HSE06 run on Y4Si2O7S3 [I41/amd], holes finished: Seebeck coefficient at 600 K and a carrier concentration of 1e+21 cm⁻³ = 118 μV/K
r²SCAN run on In₃Pt₂Zr₃ [P-62m] finished: platinum electric field gradient (Vzz) = 12.8 ×10²¹ V/m², asymmetry parameter η of the Pt EFG tensor = 0.00
r²SCAN run on HfPt2Au [P4/mmm] finished: gold electric field gradient (Vzz) = 19.5 ×10²¹ V/m², asymmetry parameter η of the Au EFG tensor = 0.00, Au NQCC (absolute value) = 257 MHz, highest nuclear quadrupole resonance frequency of gold = 129 MHz
HSE06 with spin–orbit coupling run on hexagonal-diamond germanium finished: S (undoped, τ ∝ 1/DOS, 300 K) = -174 μV/K, S (undoped, τ ∝ 1/DOS, 600 K) = -215 μV/K, S (undoped, τ ∝ 1/DOS, 900 K) = -162 μV/K
r²SCAN with spin–orbit coupling run on CsPdCl3 [Ibam], electrons finished: peak relaxation-time-normalized power factor at 600 K = 11 ×10¹⁰ W/(m K² s), peak relaxation-time-normalized power factor at 900 K = 10 ×10¹⁰ W/(m K² s)
r²SCAN with spin–orbit coupling run on MnCrP [P-62m] finished: MAE density = 0.25 MJ/m³, magnetic anisotropy ΔE = 0.030 meV per magnetic atom, magnetic anisotropy field HK = 1.4 T, hardness parameter κ = 1.29, theoretical (BH)_max = 38 kJ/m³
r²SCAN run on InAu₄Hf [C2/m] finished: asymmetry parameter η of the Hf EFG tensor = 0.07
r²SCAN with HSE06 band edges run on ZnSeO3 [Pnma], Co on Zn's site finished: ε(2+/1+) − Ev = 0.42 eV
r²SCAN with spin–orbit coupling run on BiCmO₂Cl₂ [P4mm] finished: MAE density = 0.79 MJ/m³, magnetic anisotropy ΔE = 0.54 meV per magnetic atom
r²SCAN run on Sn₃AuSr [Cmmm], recoil-free γ-ray resonance absorption by gold-197 finished: Mössbauer quadrupole splitting of gold = -0.86 mm/s, gold electric field gradient (Vzz) = -8.07 ×10²¹ V/m², asymmetry parameter η of the Au EFG tensor = 0.22
r²SCAN with spin–orbit coupling run on Ag₄SO₄Te [P2₁3], hole-type charge carriers (remark: The undoped crystal's own electrons and holes change the coefficient by 10 μV/K or more up to 10¹⁸ per cm³ at 900 K, and the second set's often at heavier doping and lower temperature too. Those values hang on the gap, and on giving electrons and holes the same relaxation time. r2SCAN usually makes a gap too narrow. HSE06 gives these bands a gap of 1.73 eV; The holes are so heavy that they may hop rather than move in bands, which the calculation assumes) finished: peak relaxation-time-normalized power factor at room temperature = 7.7 ×10¹⁰ W/(m K² s)
r²SCAN run on AlBiO₃ [Pmc2₁] finished: root-mean-square displacement of Bi along one axis at 298 K = 0.078 angstrom, root-mean-square displacement of Al along one axis at 298 K = 0.065 angstrom, root-mean-square displacement of O along one axis at 298 K = 0.079 angstrom
r²SCAN run on IrBiS [Pca2₁], recoil-free γ-ray resonance absorption by iridium-193 finished: Mössbauer quadrupole splitting of iridium = -1.18 mm/s, iridium electric field gradient (Vzz) = -7.20 ×10²¹ V/m², asymmetry parameter η of the Ir EFG tensor = 0.61
r²SCAN run on Ba4CaAg [P4/mmm] finished: net magnetization = 0.0 Bohr magnetons per atom
r²SCAN run on Ir₂La₃ [P-3m1] finished: iridium electric field gradient (Vzz) = -15.4 ×10²¹ V/m², asymmetry parameter η of the Ir EFG tensor = 0.00, Ir NQCC (absolute value) = 304 MHz, highest nuclear quadrupole resonance frequency of iridium = 152 MHz
r²SCAN run on AuCuRhMg [Pmmm], recoil-free γ-ray resonance absorption by gold-197 finished: Mössbauer quadrupole splitting of gold = 2.54 mm/s, gold electric field gradient (Vzz) = 23.7 ×10²¹ V/m², asymmetry parameter η of the Au EFG tensor = 0.27